crystal	system	functional	remark	result
regular Si-Si bond with added H and F near the interface of SiO2 on Si0.75Ge0.25(001) strained to Si	within Si$_{0.75}$Ge$_{0.25}$, 1.6 Å from interface no. 1	r2SCAN	one site in one model; one charge is only metastable; its depth differs with its charge; the same calculation in HSE06 missed its lab check	defect transition level (+1/0) above E$_{V}$ of Si$_{0.75}$Ge$_{0.25}$ -0.79 eV
Si vacancy near the heterointerface of Si$_{0.75}$Ge$_{0.25}$ coherently grown on Si(001)	within Si$_{0.75}$Ge$_{0.25}$, 3.4 Å from interface no. 1	HISS	one site in one model; a nearby site is lower; a lower state of another sort isn't counted; the same calculation in HSE06 missed its lab check	defect transition level (+1/0) above E$_{V}$ of Si$_{0.75}$Ge$_{0.25}$ 0.04 eV; defect transition level (0/-2) above E$_{V}$ of Si$_{0.75}$Ge$_{0.25}$ 0.61 eV
near-interface Ti_Si–H complex in HfO$_{2}$/SiO$_{2}$/Si$_{0.75}$Ge$_{0.25}$(001) with Si$_{0.75}$Ge$_{0.25}$ strained to Si	3.2 Å below interface 1 on the Si$_{0.75}$Ge$_{0.25}$ side, top SiO$_{2}$/Si$_{0.75}$Ge$_{0.25}$(001) interface	HSE06	one site in one model; the passivant doesn't stay bonded at the defect; includes a wider rearrangement of the stack; not checked against measurements	defect transition level (+1/0) above E$_{V}$ of Si$_{0.75}$Ge$_{0.25}$ 0.28 eV; defect transition level (+1/-1) above E$_{V}$ of Si$_{0.75}$Ge$_{0.25}$ 0.34 eV; defect transition level (0/-1) above E$_{V}$ of Si$_{0.75}$Ge$_{0.25}$ 0.40 eV